Computed values

According to DFT (PBEsol), MnCoFe2Al8 (P4/mmm) (1 + 1 superlattice) has an elastic constant C13 of 110.7 GPa, an elastic constant C33 of 219.0 GPa, an elastic constant C44 of 166.1 GPa, a largest spin moment on one atom of 0.948 μB, a Poisson's ratio (Hill average) of 0.236 and a longitudinal speed of sound in a polycrystal of 7.663 km/s.
At the DFT (r2SCAN) level, FeCo$_2$Ir$_2$ZnGa$_2$ (P4/mmm, No. 123) (superlattice with 2/2 periodicity) shows an elastic constant C13 of 165.0 GPa, an elastic constant C33 of 273.2 GPa, an elastic constant C44 of 124.4 GPa, a largest spin moment on one atom of 3.160 μB, an orbital moment of the most magnetic element of 0.050 μB and a Poisson's ratio (Hill average) of 0.296.
At the DFT (LDA) level, Ta$_2$WFe (P4/mmm, No. 123) shows an elastic constant C13 of 178.9 GPa, an elastic constant C33 of 439.8 GPa, an elastic constant C44 of 69.53 GPa, a highest zone-centre vibration of the computed cell of 238.4 cm⁻¹, a largest spin moment on one atom of 0.639 μB and a magnetocrystalline anisotropy (positive for an easy axis) of 0.110 meV/atom.
According to DFT (r2SCAN), Ti$_2$Co$_4$CuRh (P4/mmm, No. 123) (superlattice with 1/1 periodicity) (remark: doubtful) has an elastic constant C13 of 138.5 GPa, an elastic constant C33 of 226.8 GPa, an elastic constant C44 of 139.8 GPa, a largest spin moment on one atom of 1.371 μB, a Poisson's ratio (Hill average) of 0.285 and a longitudinal speed of sound in a polycrystal of 6.045 km/s.
At the DFT (LDA) level, MoWFe2Pt4 (P4/mmm) (1 + 1 superlattice) shows an elastic constant C13 of 199.4 GPa, an elastic constant C33 of 435.9 GPa, an elastic constant C44 of 170.2 GPa, a largest spin moment on one atom of 2.790 μB, an orbital moment of the most magnetic element of 0.066 μB and a Poisson's ratio (Hill average) of 0.276.